Simulation summary

When Y3RhPt2Sn3 (space group P-62m) is calculated with r2SCAN, the interband ε2 (0.5 eV) is 11, the interband ε2 (0.75 eV) is 8.6, the interband ε2 (1 eV) is 6.8, the interband ε2 (1.25 eV) is 16, the interband ε2 (1.5 eV) is 25 and the interband ε2 (2 eV) is 18.

When Ti3PdAl2 (space group Cmmm) is calculated with r2SCAN, the states at the Fermi level is 0.50 per eV per atom.

We ran r2SCAN shifted to the HSE06 gap on sodium trihydrogen selenite (space group P21/c) and found that its refractive index at 589 nm (perpendicular to the bc plane) is 1.73, its refractive index at 589 nm (along b) is 1.74 and its refractive index at 589 nm (along c) is 1.78.

When Y3IrI3 (space group P21/m) is calculated with r2SCAN+rVV10, the shear modulus is 18.4 GPa, the Young's modulus is 45.4 GPa, the Poisson ratio is 0.23, the density is 6.26 g/cm³, the hydrostatic bulk modulus is 27.5 GPa and the universal anisotropy index is 0.42.

We ran r2SCAN on Sc3IrPd2Al3 (space group P-62m) and found that its formation energy is -0.93 eV/atom.

When FrPd2S3 (space group R-3m) is calculated with r2SCAN+rVV10, the electrons per atom (filled shells, Pd 4d) is 8.8, the band centre from the valence band top (filled shells, Pd 4d) is -2.48 eV, the electrons per atom (filled shells, S 3p) is 4.6 and the band centre from the valence band top (filled shells, S 3p) is -2.57 eV.

When Y2Ni3PtGa4 (space group P-4m2) is calculated with r2SCAN, the states at Fermi level with spin-orbit coupling is 0.58 per eV per atom.

We ran r2SCAN on AgAl3 (space group R-3m) and found that its width of hyperbolic range is 0.00 eV and its mean interband ε2 from 800 to 2500 nm is 56.

We ran r2SCAN+U on KMgUBr6 (space group P-31c) and found that its energy above hull is 33 meV/atom and its density is 4.00 g/cm³.

We ran r2SCAN+rVV10 on Rb3K4AgBr8 (space group C2/m) and found that its formation energy is -1.75 eV/atom.

When CaPt4Ge2 (space group P42/mnm) is calculated with r2SCAN, the quadrupole coupling size (Ge) is 27.7 MHz and the highest NQR line (Ge) is 4.60 MHz.

We ran r2SCAN+rVV10 on RbHg5Br11 (space group C2/m) and found that its volume is 31.6 Å³/atom.